We ran r2SCAN on tetragonal Pd2AuZn4 in I4/mmm and found that its quadrupole coupling size (Zn) is 20.4 MHz and its highest NQR line (Zn) is 6.05 MHz.

We ran r²SCAN+rVV10 on KAuI2 in R-3m and found that its electron density of states mass is 0.56 m_e, its effective density of conduction states at 300 K is 1.1e+19 per cm³, its distance to the next conduction band is 2.23 eV, its hole mass is 1.8 m_e, its hole density of states mass is 3.5 m_e and its effective density of valence states at 300 K is 1.6e+20 per cm³.

When tetragonal Sr2YRh4Sn3 in P-4m2 is calculated with r2SCAN, the unscreened plasma energy of free electrons is 2.85 eV, the least unscreened plasma energy over polarisations is 2.16 eV, the lowest plasmon is 12.85 eV, the sunlight absorbed by an opaque piece is 47 %, the daylight through a 10 nm film is 28 % and the width of hyperbolic range is 0.00 eV.

When orthorhombic AlPS4 in I222 is calculated with HSE06, the computed least direct gap is 3.75 eV and the computed band gap with spin-orbit coupling is 3.55 eV.

We ran r2SCAN on monoclinic Ho3Cu4Sn4 in C2/m and found that its colour CIELAB (L*) is 75, its colour CIELAB (a*) is -2, its colour CIELAB (b*) is -2 and its colour CIELAB (C*) is 2.

When C3H12Ag2Br2N6S3 in P2/c is calculated with r²SCAN+rVV10 shifted to the HSE06 gap, the refractive index at 589 nm (at 34° from a) is 1.79, the refractive index at 589 nm (along b) is 2.02 and the refractive index at 589 nm (at 38° from c) is 2.06.

We ran r²SCAN+rVV10 on rhombohedral CaEuTe2 in R-3m and found that its states at the Fermi level per eV per atom of its element (Ca 3d) is 0.006, its states at the Fermi level per eV per atom of its element (Eu 5d) is 0.008, its states at the Fermi level per eV per atom of its element (Eu 4f) is 0.40, its states at the Fermi level per eV per atom of its element (Te 5s) is 0.00 and its states at the Fermi level per eV per atom of its element (Te 5p) is 0.006.

We ran r2SCAN on CuF2 in Cmmm and found that its effective density of valence states at 300 K is 1.9e+20 per cm³ and its distance to the next valence band of its spin is 0.46 eV.